Calculated properties

When Ag2ZnGa (Pmm2, #25) is calculated with r2SCAN, the density ρ is 8.89 g/cm3, the decomposition energy (negative if stable) is 42 meV per atom, the cohesive energy per atom is 2.50 eV/atom and the Fermi-level density of states is 0.26 per eV per atom.